DFT results

gaseous GeH2(OH)2, name: dihydroxygermane | ωB97M-V//ωB97X-D3(BJ) | proportion of O 2p character in the vertically ionised molecular orbital 82 % | proportion of H 1s character in the vertically ionised molecular orbital 13 % | √⟨r²⟩ of the orbital emptied upon vertical ionization 1.8 angstrom
gaseous InCl2(dmae), name: dichloro(2-dimethylaminoethoxo)indium | ωB97M-V//ωB97X-D3(BJ) | proportion of O 2p character in the vertically ionised molecular orbital 75 % | proportion of H 1s character in the vertically ionised molecular orbital 12 % | proportion of C 2p character in the vertically ionised molecular orbital 5 % | √⟨r²⟩ of the orbital emptied upon vertical ionization 1.5 angstrom
gaseous GaO2, name: gallium dioxide | ωB97M-V//ωB97X-D3(BJ) | proportion of O 2p character in the vertically ionised molecular orbital 89 % | proportion of Ga 4p character in the vertically ionised molecular orbital 8 % | √⟨r²⟩ of the orbital emptied upon vertical ionization 1.4 angstrom
gaseous AsO(OH), name: hydroxooxoarsenic | ωB97M-V//ωB97X-D3(BJ) | proportion of O 2p character in the vertically ionised molecular orbital 85 % | proportion of As 4s character in the vertically ionised molecular orbital 6 % | proportion of As 4p character in the vertically ionised molecular orbital 5 % | √⟨r²⟩ of the orbital emptied upon vertical ionization 1.4 angstrom
gaseous SbOBr3, name: tribromooxoantimony | ωB97M-V//ωB97X-D3(BJ) | proportion of O 2p character in the vertically ionised molecular orbital 86 % | proportion of Br 4p character in the vertically ionised molecular orbital 10 % | √⟨r²⟩ of the orbital emptied upon vertical ionization 1.4 angstrom
gaseous Si(OH)(OtBu)3, name: tris(tert-butoxy)(hydroxy)silane | ωB97M-V//ωB97X-D3(BJ) | proportion of O 2p character in the vertically ionised molecular orbital 67 % | proportion of C 2p character in the vertically ionised molecular orbital 26 % | √⟨r²⟩ of the orbital emptied upon vertical ionization 2.3 angstrom
gaseous BeO, name: beryllium monoxide | ωB97M-V//ωB97X-D3(BJ) | proportion of O 2p character in the vertically ionised molecular orbital 90 % | contribution from outside the free atoms' occupied shells to the orbital emptied by vertical ionisation 9 % | √⟨r²⟩ of the orbital emptied upon vertical ionization 1.0 angstrom
gaseous B(OH)3, name: trihydroxyborane | ωB97M-V//ωB97X-D3(BJ) | proportion of O 2p character in the vertically ionised molecular orbital 99 % | √⟨r²⟩ of the orbital emptied upon vertical ionization 1.5 angstrom
gaseous MoO2(OH)2, name: dihydroxodioxomolybdenum | ωB97M-V//ωB97X-D3(BJ) | proportion of O 2p character in the vertically ionised molecular orbital 98 % | √⟨r²⟩ of the orbital emptied upon vertical ionization 1.6 angstrom
gaseous PO2, name: phosphorus dioxide | ωB97M-V//ωB97X-D3(BJ) | proportion of O 2p character in the vertically ionised molecular orbital 48 % | proportion of P 3s character in the vertically ionised molecular orbital 30 % | proportion of P 3p character in the vertically ionised molecular orbital 14 % | contribution from outside the free atoms' occupied shells to the orbital emptied by vertical ionisation 7 % | √⟨r²⟩ of the orbital emptied upon vertical ionization 1.5 angstrom
gaseous Ga(OiPr), name: isopropoxogallium | ωB97M-V//ωB97X-D3(BJ) | proportion of O 2p character in the vertically ionised molecular orbital 43 % | proportion of Ga 4s character in the vertically ionised molecular orbital 28 % | proportion of Ga 4p character in the vertically ionised molecular orbital 12 % | proportion of C 2p character in the vertically ionised molecular orbital 7 % | proportion of H 1s character in the vertically ionised molecular orbital 7 % | √⟨r²⟩ of the orbital emptied upon vertical ionization 1.9 angstrom
gaseous TiOF2, name: difluorooxotitanium | ωB97M-V//ωB97X-D3(BJ) | proportion of O 2p character in the vertically ionised molecular orbital 77 % | proportion of F 2p character in the vertically ionised molecular orbital 11 % | proportion of Ti 3d character in the vertically ionised molecular orbital 10 % | √⟨r²⟩ of the orbital emptied upon vertical ionization 1.2 angstrom
gaseous MePO3H2, name: methylphosphonic acid | ωB97M-V//ωB97X-D3(BJ) | proportion of O 2p character in the vertically ionised molecular orbital 82 % | proportion of C 2p character in the vertically ionised molecular orbital 10 % | √⟨r²⟩ of the orbital emptied upon vertical ionization 1.4 angstrom
gaseous LaCl2(OMe), name: dichloro(methoxo)lanthanum | ωB97M-V//ωB97X-D3(BJ) | proportion of O 2p character in the vertically ionised molecular orbital 64 % | proportion of Cl 3p character in the vertically ionised molecular orbital 14 % | proportion of H 1s character in the vertically ionised molecular orbital 12 % | proportion of C 2p character in the vertically ionised molecular orbital 5 % | √⟨r²⟩ of the orbital emptied upon vertical ionization 2.0 angstrom
gaseous Mn(OAc)2, name: bis(acetato)manganese | ωB97M-V//ωB97X-D3(BJ) | proportion of O 2p character in the vertically ionised molecular orbital 63 % | proportion of Mn 3d character in the vertically ionised molecular orbital 32 % | √⟨r²⟩ of the orbital emptied upon vertical ionization 1.6 angstrom
gaseous Al(OMe)3, name: trimethoxoaluminium | ωB97M-V//ωB97X-D3(BJ) | proportion of O 2p character in the vertically ionised molecular orbital 76 % | proportion of H 1s character in the vertically ionised molecular orbital 15 % | proportion of C 2p character in the vertically ionised molecular orbital 7 % | √⟨r²⟩ of the orbital emptied upon vertical ionization 2.1 angstrom
gaseous FeO2, name: iron dioxide | ωB97M-V//ωB97X-D3(BJ) (remark: a ground state's spin is unsure; spin-contaminated) | proportion of O 2p character in the vertically ionised molecular orbital 88 % | proportion of Fe 3d character in the vertically ionised molecular orbital 10 % | √⟨r²⟩ of the orbital emptied upon vertical ionization 1.1 angstrom
gaseous CaO, name: calcium monoxide | ωB97M-V//ωB97X-D3(BJ) | proportion of O 2p character in the vertically ionised molecular orbital 84 % | contribution from outside the free atoms' occupied shells to the orbital emptied by vertical ionisation 11 % | √⟨r²⟩ of the orbital emptied upon vertical ionization 1.3 angstrom
gaseous Si(OH)2(OMe), name: dihydroxo(methoxo)silicon | ωB97M-V//ωB97X-D3(BJ) | proportion of O 2p character in the vertically ionised molecular orbital 30 % | proportion of Si 3s character in the vertically ionised molecular orbital 30 % | proportion of Si 3p character in the vertically ionised molecular orbital 29 % | contribution from outside the free atoms' occupied shells to the orbital emptied by vertical ionisation 7 % | √⟨r²⟩ of the orbital emptied upon vertical ionization 1.6 angstrom
gaseous AgO, name: silver monoxide | ωB97M-V//ωB97X-D3(BJ) | proportion of O 2p character in the vertically ionised molecular orbital 93 % | proportion of Ag 4d character in the vertically ionised molecular orbital 5 % | √⟨r²⟩ of the orbital emptied upon vertical ionization 1.1 angstrom
gaseous SnOCl, name: chlorooxotin | ωB97M-V//ωB97X-D3(BJ) | proportion of O 2p character in the vertically ionised molecular orbital 33 % | proportion of Sn 5s character in the vertically ionised molecular orbital 27 % | proportion of Sn 5p character in the vertically ionised molecular orbital 20 % | proportion of Cl 3p character in the vertically ionised molecular orbital 18 % | √⟨r²⟩ of the orbital emptied upon vertical ionization 1.9 angstrom
gaseous SiMe3(OAc), name: (acetato)trimethylsilane | ωB97M-V//ωB97X-D3(BJ) | proportion of O 2p character in the vertically ionised molecular orbital 84 % | proportion of C 2p character in the vertically ionised molecular orbital 10 % | √⟨r²⟩ of the orbital emptied upon vertical ionization 1.5 angstrom
gaseous Ga(OH)3, name: trihydroxogallium | ωB97M-V//ωB97X-D3(BJ) | proportion of O 2p character in the vertically ionised molecular orbital 99 % | √⟨r²⟩ of the orbital emptied upon vertical ionization 1.7 angstrom